Computed values

DD-PBE0 on HSE06 geometries predicts that Fe on Si's site in 3C-SiC in F-43m (3C polytype, charge +1, spin 1/2, about D2d symmetry, nucleus: Si with 4 C at 1.88 to 1.89 Å, 5.34 Å from the atom with the most spin, mean of 4 alike) (remark: the ground state is unsure; may be spin-contaminated) has a net spin on the atom (in its Voronoi cell) of 0.000 electrons.
DD-PBE0 on HSE06 geometries gives a vanadium-on-Ga substitution in monoclinic gallium oxide (charge +1, spin 1/2, on the Ga site with 6 O at a mean 2.00 Å, about Cs symmetry, nucleus: Ga with 4 O at 1.82 to 1.89 Å, 3.34 Å from the atom with the most spin, mean of 2 alike) a net spin on the atom (in its Voronoi cell) of 0.000 electrons.
HSE predicts that a nearest-neighbor La_Zr–La_Zr pair in zircon (ZrSiO₄) (charge +2, spin 2, about C2 symmetry, nucleus: Si with 4 O at 1.60 to 1.65 Å, 1.65 Å from the atom with the most spin, mean of 2 alike) (remark: the defect's images may have set the spin's place) has a net spin on the atom (in its Voronoi cell) of -0.010 electrons, a net s spin on the atom (in its PAW sphere) of -0.003 electrons and a net p spin on the atom (in its PAW sphere) of -0.008 electrons.
r²SCAN on HSE06 geometries gives a nearest-neighbor Sr_La–Y_La pair in A-type lanthanum oxide (charge 0, spin 1/2, about C1 symmetry, nucleus: La with 7 O at 2.32 to 2.79 Å, 4.77 Å from the atom with the most spin) (remark: a lower, rearranged state exists) a net spin on the atom (in its Voronoi cell) of 0.002 electrons.
HSE predicts that the vanadium interstitial in diamond-cubic germanium in Fd-3m (at the measured lattice, charge +2, spin 3/2, about Td symmetry, nucleus: Ge with 4 Ge at 2.45 to 2.52 Å and 1 V at 2.86 Å, 2.86 Å from the atom with the most spin, mean of 6 alike) has a net spin on the atom (in its Voronoi cell) of 0.044 electrons and a net p spin on the atom (in its PAW sphere) of 0.019 electrons.
HSE predicts that Sb on Si's site next to Se on Si's site in diamond cubic Si in Fd-3m (charge 0, spin 1/2, about C3v symmetry, nucleus: Se with 3 Si at 2.42 Å, part of the defect, 2.42 Å from the atom with the most spin) (remark: probably depends on the cell's size) has a net spin on the atom (in its Voronoi cell) of 0.027 electrons, a net s spin on the atom (in its PAW sphere) of 0.024 electrons, a net p spin on the atom (in its PAW sphere) of -0.006 electrons and a net d spin on the atom (in its PAW sphere) of 0.003 electrons.
PBEsol on HSE06 geometries gives N on O's site next to Sr on Hf's site in HfO2 in Pca21 (charge 0, spin 1/2, on the O site with 3 Hf at a mean 2.10 Å, about C1 symmetry, nucleus: Hf with 7 O at 1.99 to 2.66 Å and 1 N at 2.17 Å, 2.17 Å from the atom with the most spin) (remark: the electron may be partly the host's own) a net spin on the atom (in its Voronoi cell) of -0.001 electrons.
r²SCAN on HSE06 geometries predicts that a nearest-neighbor C_O–W_Hf pair in HZO (HfZrO₄) in Pc (polar orthorhombic phase, Hf and Zr in alternate (001) planes, charge -1, spin 1/2, on the O site with 1 Hf and 2 Zr at a mean 2.11 Å, about C1 symmetry, nucleus: Zr with 6 O at 2.05 to 2.25 Å and 1 C at 2.22 Å, 3.17 Å from the atom with the most spin) has a net spin on the atom (in its Voronoi cell) of 0.012 electrons.
HSE predicts that a nearest-neighbor S_N–Ti_Al pair in w-aluminum nitride (charge +1, spin 1/2, about Cs symmetry, nucleus: Al with 4 N at 1.86 to 1.94 Å, 2.76 Å from the atom with the most spin, mean of 2 alike) has a net spin on the atom (in its Voronoi cell) of 0.009 electrons, a net s spin on the atom (in its PAW sphere) of 0.001 electrons, a net p spin on the atom (in its PAW sphere) of -0.001 electrons and a net d spin on the atom (in its PAW sphere) of 0.003 electrons.
PBEsol on HSE06 geometries predicts that the point defect Cd_Si in quartz (silica) in P3₂21 (charge +1, spin 3/2, about C1 symmetry, nucleus: Si with 4 O at 1.59 to 1.66 Å, 3.78 Å from the atom with the most spin) (remark: a lower, rearranged state exists) has a net spin on the atom (in its Voronoi cell) of -0.007 electrons.
HSE predicts that a nearest-neighbor In_Sn–Hᵢ pair in tetragonal rutile tin dioxide (charge +1, spin 1/2, about C1 symmetry, nucleus: Sn with 6 O at 2.01 to 2.18 Å, 2.18 Å from the atom with the most spin) has a net spin on the atom (in its Voronoi cell) of -0.006 electrons, a net s spin on the atom (in its PAW sphere) of -0.003 electrons, a net p spin on the atom (in its PAW sphere) of -0.006 electrons, a net d spin on the atom (in its PAW sphere) of -0.003 electrons and a net f spin on the atom (in its PAW sphere) of 0.001 electrons.
PBEsol on HSE06 geometries gives a nearest-neighbor F_O–F_O pair in theta-alumina (charge +1, spin 1/2, on the O site with 3 Al at a mean 1.83 Å and the O site with 3 Al at a mean 1.79 Å, about C1 symmetry, nucleus: F with 3 Al at 1.85 to 2.12 Å, part of the defect, 1.85 Å from the atom with the most spin) (remark: this charge is never the stable one) a net spin on the atom (in its Voronoi cell) of 0.065 electrons.